Calculations on W3S2Se2Te2 (P3m1) (P3m1 ordered phase, 4% dissimilar pairs) with LAK (remark: doubtful: it includes the strain energy of another functional's geometry) yield a relative energy taking the P3m1 atomic ordering with 0% unlike-species pairs as zero of -3.201 meV per atom.

With GAM, we obtain for WMo2S2Se2Te2 (P3m1) (P3m1 ordered phase, 4% dissimilar pairs) (remark: doubtful: it includes the strain energy of another functional's geometry) a relative energy taking the P3m1 atomic ordering with 0% unlike-species pairs as zero of -0.169 meV per atom.